Simulation summary

According to r2SCAN meta-GGA, the (001) surface of Zr3Ge in P42/n (ending in Zr (out of ZrGe) over Ge (out of ZrGe), Zr, Zr, Zr, Zr, ZrGe, ZrGe and Zr) has a direction-averaged surface stress (tensile positive) of 1.0 N/m.

At the r2SCAN meta-GGA level, a (001) slab of Zr(AsO4)F in C2/m (top layer O, then As, from the bulk band edges) shows an ionization potential (IP) of 10.37 eV.

At the HSE06 hybrid DFT level, the (Zn_Ga–S_N) defect complex in wurtzite GaN in P6_3mc shows a total magnetization for charge state q = 0 of 0 Bohr magnetons.

At the r2SCAN meta-GGA level, dilute-limit Ag incorporation in NaLuPd6O8 in Pm-3 (remark: it replaces Lu; with a chemical potential of -8.29 eV for the replaced atom) shows an E_sol relative to the pure solute element of 0.28 eV.

At the HSE06 hybrid DFT level, N on S's site in defect chalcopyrite ZnGa2S4 in I-4 shows a transition level ε(0/-) measured from the VBM of 1.37 eV and a transition level ε(0/-) measured down from the CBM of 2.17 eV.

At the r2SCAN meta-GGA level, a (11-20) slab of VFe4AlSi2 in R-3m (top layer VFe4AlSi2, then VFe4AlSi2, from the bulk band edges) shows an electron affinity χ of 4.11 eV.

At the r2SCAN meta-GGA level, a (112) slab of Pd3Se in Cmcm (top layer Pd, then Se) shows an outward shift δz of outer Pd atoms with respect to mid-slab of -1.62 Å.

According to r2SCAN meta-GGA, the (110) surface of TaH in Cccm (ending in half a plane of Ta over TaH2) has an electron work function of 4.40 eV.